Simulation summary

## Hf$_6$N (space group P-31m)
DFT (r2SCAN) results
stiffness coefficient c$_{11}$: 238 GPa
stiffness coefficient c$_{12}$: 77.8 GPa
stiffness coefficient c$_{13}$: 80.0 GPa
stiffness coefficient c$_{33}$: 246 GPa
stiffness coefficient c$_{44}$: 76.7 GPa
stiffness coefficient c$_{15}$: 6.6 GPa

## Mg2PaNpO8 (space group Cmmm)
DFT (r2SCAN) results
mean atomic volume: 12.7 Å³ per atom